formula & space group & case & theory & remark & result \\
\hline
the aqueous reaction H3PO4 + Ge(OH)3(NHGe(OH)3) → P(O)(OH)2(OGe(OH)3) + Ge(OH)3(NH2) & - & undissociated molecules at 1 mol/L in pure water, no explicit solvent & ωB97M-V/C-PCM//B3LYP-D4 & checked against only a few measurements & Gibbs energy of reaction at 25 °C -15.4 kJ/mol \\
baddeleyite-type HfO$_2$ & - & cobalt interstitial defect (Co$_{i}$), total magnetic moment 2 μB for q = +1 and 1 μB for q = 0, metastable configuration at q = +1 & DD-r2SCAN & such barriers missed their lab check, and real ones can be far lower & classical capture barrier from the configuration-coordinate curves (electron capture at charge +1) 0.00 eV; Marcus capture barrier (electron capture at charge +1) 0.00 eV \\
amorphous phase of In-Ga-Zn-O with 2:1:3 cation stoichiometry & - & O atom (bonded to 2 In and 1 Ga; to 3 In and 1 Ga without the defect; 3.45 Å from the defect) at an O vacancy holding one H (charge +1; as H on metal; the missing O was bonded to 1 In and 2 Zn; nearest metals Zn at 2.0 Å, Zn at 2.2 Å, In at 2.5 Å, Zn at 3.0 Å and In at 3.1 Å) & LAK on r2SCAN geometries & such values missed their lab check; a learned potential made the glass & quadrupole coupling C_Q of ¹⁷O -2.96 MHz \\
MoSi2 & I4/mmm & Re on Si's site & RPBE & not checked against measurements & formation energy relative to that of Re's most stable site (extreme Mo-rich limit, where a native defect costs no energy) 0.12 eV; formation energy relative to that of Re's most stable site (extreme Si-rich limit, where a native defect costs no energy) 8.15 eV; formation energy relative to that of Re's most stable site (chemical potentials midway between their two extremes) 4.13 eV \\
am-InGaZnO$_4$ & - & O atom (bonded to 1 Ga and 3 Zn; 2.94 Å from the defect) at an O vacancy holding two H (charge 0; as two H on metals; the missing O was bonded to 2 In, 1 Ga and 1 Zn; nearest metals In at 2.1 Å, Zn at 2.2 Å, Ga at 2.3 Å, In at 2.6 Å and Zn at 3.0 Å) & DFT-r2SCAN & not checked against measurements; a learned potential made the glass; with the core hole its sign may differ & initial-state O 1s binding-energy shift (relative to its element's mean in the defect-free film) 0.41 eV; initial-state O 1s binding-energy shift (relative to the same atom without the defect) 0.23 eV \\
an isolated pair of neutral Kr and Hf atoms & - & lowest electronic state found, relative to the separate atoms & scalar-relativistic r2SCAN & not checked against measurements; lacks spin-orbit coupling, which matters here & interaction energy (1.1 Å apart) 141.9 eV; interaction energy (1.2 Å apart) 94.89 eV; interaction energy (1.3 Å apart) 63.79 eV; interaction energy (1.4 Å apart) 43.45 eV; interaction energy (1.5 Å apart) 29.86 eV; interaction energy (1.6 Å apart) 20.64 eV \\
an isolated pair of neutral Be and Mg atoms & - & lowest electronic state found, head-on collision, by centre-of-mass energy & scalar-relativistic ωB97M-V & not checked against measurements & distance of closest approach (at 1 eV) 2.176 Å; distance of closest approach (at 3 eV) 1.816 Å; distance of closest approach (at 10 eV) 1.301 Å; distance of closest approach (at 30 eV) 0.888 Å; distance of closest approach (at 100 eV) 0.604 Å; distance of closest approach (at 300 eV) 0.4049 Å \\
HfCp(NMe2)3 adsorbed on hydroxylated rutile SnO2(110), with 4.7 terminal OH and 4.7 bridging OH per nm² & - & coverage 0.78 per nm², reacted: HfC11H24N3 (with H from the surface, on O) & HSE06-D3//r2SCAN+rVV10 & not checked against measurements; depends on the slab's thickness; other products may be lower & reactive adsorption energy from the gas (negative if exothermic) -1.73 eV \\